DFT results

CdPb4SSe4 in I4/m by PET-MAD-S 1.6 (machine-learned potential) → shear modulus (Hill average) 22.20 GPa, Young's modulus (Hill average) 57.87 GPa, elastic constant C11 91.87 GPa, elastic constant C12 43.13 GPa, elastic constant C13 16.18 GPa, elastic constant C33 107.7 GPa
monoclinic Al$_3$Ru$_7$ in C2/m by PET-OMAD-S (machine-learned potential) → shear modulus (Hill average) 94.35 GPa, Young's modulus (Hill average) 251.0 GPa, Poisson's ratio (Hill average) 0.330, longitudinal speed of sound in a polycrystal 6.176 km/s, transverse speed of sound in a polycrystal 3.109 km/s, elastic Debye temperature 436.9 K
trigonal AgAuPd$_2$Sn$_4$ in P$\bar{3}$m1, in the unit cell of Pd$_2$AuCuSn$_4$ by MACE-MPA-0 (machine-learned potential) → shear modulus (Hill average) 20.17 GPa, Young's modulus (Hill average) 56.83 GPa, elastic constant C11 116.7 GPa, elastic constant C12 102.0 GPa, elastic constant C13 74.47 GPa, elastic constant C33 209.1 GPa
Ag2CuInS4 in I-42m by PET-OMat-S (machine-learned potential) → shear modulus (Hill average) 13.16 GPa, Young's modulus (Hill average) 36.83 GPa, elastic constant C11 66.60 GPa, elastic constant C12 56.21 GPa, elastic constant C13 57.47 GPa, elastic constant C33 80.24 GPa
Ta4Ir5As5 in I-4 by MACE-MPA-0+D3(BJ) (machine-learned potential) → shear modulus (Hill average) 21.54 GPa, Young's modulus (Hill average) 62.34 GPa, elastic constant C11 224.6 GPa, elastic constant C12 182.0 GPa, elastic constant C13 180.8 GPa, elastic constant C33 223.8 GPa
monoclinic In$_4$O$_8$Si in C2/m by SevenNet-0 (machine-learned potential) → shear modulus (Hill average) 44.91 GPa, Young's modulus (Hill average) 117.4 GPa, Poisson's ratio (Hill average) 0.307, longitudinal speed of sound in a polycrystal 5.293 km/s, transverse speed of sound in a polycrystal 2.794 km/s, elastic Debye temperature 389.0 K
orthorhombic NbTi in Pmmn by PET-OMat-S (machine-learned potential) → shear modulus (Hill average) 13.51 GPa, Young's modulus (Hill average) 39.06 GPa, Poisson's ratio (Hill average) 0.446, longitudinal speed of sound in a polycrystal 4.591 km/s, transverse speed of sound in a polycrystal 1.431 km/s, elastic Debye temperature 186.1 K [experiment: Ti0.5Nb0.5 (alloy, Im-3m): Debye temperature = 236 K (calorimetric, low-temperature specific heat); Ti0.5Nb0.5 (alloy, β, Im-3m): Young's modulus = 85 GPa (polycrystal, annealed 800 C, water quenched)]
triclinic Cd$_2$HgS$_4$Zn in P1 by Stillinger-Weber (force field) → shear modulus (Hill average) 32.46 GPa, Young's modulus (Hill average) 83.64 GPa, highest zone-centre vibration of the computed cell 425.7 cm⁻¹, energy relative to the Pm order with 62% unlike pairs 0.366 meV/atom, Poisson's ratio (Hill average) 0.288, longitudinal speed of sound in a polycrystal 4.476 km/s
hexagonal Ir$_6$MnMo in P$\bar{6}$m2 by MACE-MPA-0 (machine-learned potential) (remark: not the ground state) → shear modulus (Hill average) 169.0 GPa, Young's modulus (Hill average) 425.4 GPa, elastic constant C11 579.4 GPa, elastic constant C12 192.0 GPa, elastic constant C13 155.9 GPa, elastic constant C33 492.1 GPa
trigonal CO$_2$Ti$_6$ in P$\bar{3}$1m by PET-MAD-S 1.6 (machine-learned potential) → shear modulus (Hill average) 85.76 GPa, Young's modulus (Hill average) 221.8 GPa, elastic constant C11 294.6 GPa, elastic constant C12 126.7 GPa, elastic constant C13 115.8 GPa, elastic constant C33 303.3 GPa
tetragonal Ba$_2$O$_5$Sc$_2$ in P4/mmm, external pressure of 20 GPa by rigid-ion Morse (force field) → shear modulus (Hill average) 66.07 GPa, Young's modulus (Hill average) 179.0 GPa, elastic constant C11 358.0 GPa, elastic constant C12 240.4 GPa, elastic constant C13 127.6 GPa, elastic constant C33 237.9 GPa
rhombohedral F$_6$KSb in R$\bar{3}$ by r2SCAN → shear modulus (Hill average) 12.78 GPa, Young's modulus (Hill average) 32.27 GPa, elastic constant C11 46.86 GPa, elastic constant C12 16.59 GPa, elastic constant C13 8.90 GPa
LiScZr2O6 in R3 by PBEsol → shear modulus (Hill average) 72.95 GPa, Young's modulus (Hill average) 185.4 GPa, elastic constant C11 247.3 GPa, elastic constant C12 105.7 GPa, elastic constant C13 78.36 GPa
tetragonal Mn$_3$Ta$_4$ in I4/mmm by PET-OMat-S (machine-learned potential) → shear modulus (Hill average) 102.1 GPa, Young's modulus (Hill average) 266.2 GPa, elastic constant C11 405.7 GPa, elastic constant C12 131.9 GPa, elastic constant C13 143.0 GPa, elastic constant C33 381.6 GPa
rhombohedral Cl$_6$MgNa$_2$Sn in R3 by PBEsol → shear modulus (Hill average) 11.19 GPa, Young's modulus (Hill average) 29.91 GPa, elastic constant C11 44.65 GPa, elastic constant C12 23.56 GPa, elastic constant C13 24.24 GPa
Cu6AlGe in P4/mmm by PET-OMat-S (machine-learned potential) → shear modulus (Hill average) 37.64 GPa, Young's modulus (Hill average) 102.6 GPa, elastic constant C11 149.1 GPa, elastic constant C12 114.9 GPa, elastic constant C13 110.5 GPa, elastic constant C33 150.9 GPa